compound  system  method  remark  reaction energy including product desorption [eV]
zinc blende ZnS(110), unpassivated  etch step (*F)(*S)(*SH)ZnF → the surface without it + ZnF2(g) (ZnF2 leaving; once the site has reacted with 2 HF), 1.22 nm² cell  HSE06-D3(BJ)//r2SCAN+rVV10  not checked against measurements  1.63